DFT results

formula	symmetry	case	functional	remark	result
Ga8Ti16Ge16Si8B	No. 25	no spin	r2SCAN meta-GGA	-	crystal density 6.00 g cm⁻³; cohesion energy 4.57 eV/atom; D(EF) 0.281 per eV per atom
(010)-oriented orthorhombic perovskite VCaO3 surface	-	-	r2SCAN meta-GGA	-	adsorption energy of intact H2 (r²SCAN) -0.10 eV
Pd8As2P	C2/m	-	r2SCAN meta-GGA	-	total magnetic moment per atom 0.00 μB/atom
Mo7W24Si	No. 225	-	r2SCAN meta-GGA	-	crystal density 16.85 g cm⁻³; energy relative to competing phases 53 meV per atom; cohesion energy 7.34 eV/atom; D(EF) 0.37 per eV per atom
Al2Rb2Sb3	No. 61	-	r²SCAN+rVV10	-	total magnetic moment per atom 0.00 μB/atom
titanium carbosilicide MAX phase	-	Se at infinite dilution	r2SCAN meta-GGA	-	E_sol(Se_C) 1.33 eV; heat of solution of selenium on the carbon sublattice at the solubility limit 3.23 eV; volume change per Se atom substituting for C 12.6 Å3
(10-10)-oriented Cu3Th surface	No. 194	slab: large	RPBE	-	S adsorption energy (RPBE) -2.404 eV
GaKSb4	No. 62	-	HSE06 hybrid DFT	-	total magnetic moment per atom 0.00 μB/atom
zinc antimonate	No. 136	-	r2SCAN meta-GGA	-	ΔHf -1.60 eV/atom
V2MnO5	No. 63	-	r²SCANh	-	maximum local moment m_max 4.08 Bohr magnetons; magnetisation μ0M 0.00 T; ferromagnetic stabilization energy relative to the lowest competing magnetic order -11 meV per magnetic atom
Cu3MnSi8P12	No. 1	-	HSEsol	-	V/N 17.9 Å^3/atom
MoInO4	No. 65	-	r²SCAN+rVV10	the magnetic order is undecided	maximum local moment m_max 0.52 Bohr magnetons; magnetisation μ0M 0.16 T; ferromagnetic stabilization energy relative to the lowest competing magnetic order 1 meV per magnetic atom